Calculated properties

C6H10CuLi2O11 [P-1] by HSE06 → size of the largest magnetic moment inside any copper atomic sphere 0.77 μB
Mn3P [I-4] by r2SCAN → mean net atomic charge of Mn from Bader analysis 0.45 e, mean net atomic charge of P from Bader analysis -1.35 e
Mn5SO12H8 [P-1] by r²SCAN+U shifted to the HSE06 gap → absorption threshold for vertical transitions at α = 1 μm⁻¹ 4.67 eV, theoretical offset of the absorption onset above the band gap 0.99 eV, absorption threshold for vertical transitions at α = 10 μm⁻¹ 5.95 eV, direct optical absorption coefficient α at λ = 589 nm 0.00 per μm, limiting efficiency of a 0.5-micrometre-thick solar cell based on the direct absorption spectrum 0.0 %
GdCeCl3 [C2/m] by r²SCAN+U → shortest Gd–Cl bond length 2.74 Å, shortest Ce–Cl bond length 2.87 Å
Cs2SnIBr5 [I4mm] by r²SCAN+rVV10 → in-plane (ab) hole effective mass 2.1 m_0, hole effective mass along c 0.83 m_0
PuLi2Rb3F9 [P-3m1] by r²SCAN shifted to the HSE06 gap → absorption threshold for vertical transitions at α = 1 μm⁻¹ 5.59 eV, theoretical offset of the absorption onset above the band gap 1.59 eV, absorption threshold for vertical transitions at α = 10 μm⁻¹ 7.67 eV, direct optical absorption coefficient α at λ = 589 nm 0.00 per μm, limiting efficiency of a 0.5-micrometre-thick solar cell based on the direct absorption spectrum 0.0 %
CeLa3Cs4S8 [R-3m] by r²SCAN+rVV10 → m(Ce) 1.00 μB
Ti2ON2 [P1] by r2SCAN → bandgap pressure coefficient α_P -4.1 meV/GPa, theoretical derivative of the band gap with respect to ln V 0.94 eV, theoretical direct band gap deformation potential ∂E_g,dir/∂ln V 0.94 eV, hydrostatic bulk modulus 231 GPa